First-principles data

crystal  symmetry  system  theory  remark  result
Pt₈LaCa₃  #1  -  HSE06 hybrid DFT  -  electronic DOS in a window of about ±0.4 eV centered on the Fermi energy 0.505 states/eV per atom
Ni₁₀PdCo  #44  neutral cobalt-on-nickel antisite defect (Co_{Ni}) (site 4 of 7), 36-atom supercell  DFT (PBEsol)  -  electronic DOS in a window of about ±0.4 eV centered on the Fermi energy 1.471 states/eV per atom; spin polarisation in the vicinity of the Fermi level -68.92 %; total magnetic moment per cell 26.43 μB; largest local spin magnetic moment μ_spin 1.813 μB
CuCo  #160  -  DFT-LDA  -  electronic DOS in a window of about ±0.4 eV centered on the Fermi energy 0.946 states/eV per atom; spin polarisation in the vicinity of the Fermi level -54.79 %; largest local spin magnetic moment μ_spin 1.525 μB
Cs2ZnSnTe4  I-42m  -  DFT-LDA  -  bulk modulus B0 22 GPa
Pd₁₄TiZr  #123  -  r2SCAN meta-GGA  -  unit cell dimension a 5.559 Å; c lattice constant 7.872 Å
Ca2RuH6  Fm-3m  (111) surface, 12.3 Å film  r2SCAN meta-GGA  -  surface formation energy 0.60 J m⁻²
Fe₂HoB₂  #139  (100) slab, d_slab = 3.6 Å  DFT (PBEsol)  -  surface formation energy 2.43 J m⁻²
Pt₂LaSrAs₂  #164  (11-20) slab, d_slab = 8.6 Å  AM05  doubtful: it includes the strain energy of another functional's geometry  surface formation energy 1.16 J m⁻²
Sc₃C  #71  -  r2SCAN+SOC  -  electronic DOS in a window of about ±0.4 eV centered on the Fermi energy 1.010 states/eV per atom
CoBaTe₂O₈  #12  (100) slab, d_slab = 12.7 Å  r2SCAN+rVV10  -  magnetic moment 0.25 Bohr magnetons per atom
ScInN2  Pmc21  (010) surface, 12.2 Å film  DFT (PBEsol)  -  ionisation energy 5.28 eV
InY₃S  #63  (100) slab, d_slab = 3.9 Å  PET-OMat-S (machine-learned potential)  doubtful  surface formation energy 1.03 J m⁻²
IrO₂  #136  iridium-site phosphorus (P_{Ir}), 1/8 substitution  HSE06 hybrid DFT  -  substitution energy -2.71 eV
Nb₂Al₂SrBaO₁₀  #5  -  HSE06 hybrid DFT  -  E_f -3.09 eV/atom
Zn₆NiIrBa₂  #166  (11-20) slab, d_slab = 9.9 Å  DFT-LDA  -  electron work function 2.67 eV
IrCaB  #12  calcium-site tantalum (Ta_{Ca}), 1/12 substitution  r2SCAN meta-GGA  -  substitution energy 2.15 eV